GGA-PBEsol gives Y2ScGaN4 (Pmmm) an electron effective mass m* of 0.18 m_e.
TASK predicts that Ba1 Ge1 O8 V2 (P-3m1, no. 164) (remark: doubtful) has an electron effective mass m* of 2.47 m_e.